Calculated properties

When a (10-10)-oriented surface of hexagonal Er3CuSnS7 (space group P6_3) (outermost layer S, subsurface S and Er, from the bulk band edges) is calculated with r2SCAN meta-GGA (remark: 4f levels left out), the VBM depth below vacuum is 5.75 eV.
We ran r2SCAN meta-GGA on a (130)-oriented surface of orthorhombic SrErCuS3 (space group Cmcm) (outermost layer Cu, subsurface SrS, from the bulk band edges) (remark: 4f levels left out) and found that its VBM depth below vacuum is 4.18 eV.